DFT results

compound; theory; remark; result
the reaction ScBr3* + AlH2* → AlH2Br* + ScBr2* on Al/Sc-terminated Al3Sc(111); harmonic transition-state theory on RPBE//rev-vdW-DF2; -; "log10 of the forward rate constant in s⁻¹ at 200 °C, per site at unit coverages -1.4; log10 of the forward rate constant in s⁻¹ at 300 °C, per site at unit coverages 1.0; log10 of the forward rate constant in s⁻¹ at 400 °C, per site at unit coverages 2.7; log10 kb (s⁻¹ per site, unit coverages) at 300 °C 9.3"
the reaction COOH* → CO* + OH* on Ru(0001); harmonic transition-state theory on optB88-vdW//rev-vdW-DF2; the same calculation in rev-vdW-DF2 missed its lab check on barriers; "log10 kf(200 °C) in s⁻¹ 9.7; log10 kf(300 °C) in s⁻¹ 10.4; log10 kf(400 °C) in s⁻¹ 10.9; log10 kb (s⁻¹ per site, unit coverages) at 300 °C 1.5"